DFT results

Q: What does optB88-vdW//rev-vdW-DF2 give for the reaction Mo(CH3NCH2)(N(CH3)2)* → Mo(N(CH3)2)* + CH3NCH2* on Si-terminated Mo3Si(110) (remark: this method puts whole depositions too far uphill)?
A: The reaction energy (each species adsorbed separately) is 0.56 eV.

Task: estimate the transition-state theory on rev-vdW-DF2//r²SCAN+rVV10 result for the reaction Ru(tmm)(CO)3 → C7H5O3Ru* + H* (by C-H scission; Ru(tmm)(CO)3 = tricarbonyl(trimethylenemethane)ruthenium) at a full inhibitor layer of acetic acid (bound by AcOH → C2H3O* + O* + ½ H2; 3.9 per nm²), less one molecule per cell, on Mo(110) (clean surface) (cell footprint 1.54 nm², gas pressure set to 10 Pa) (remark: not checked against measurements; no path to this product was searched; with estimated vibrations).
Answer: log10 of the reverse rate constant in s⁻¹ (250 °C) 2.8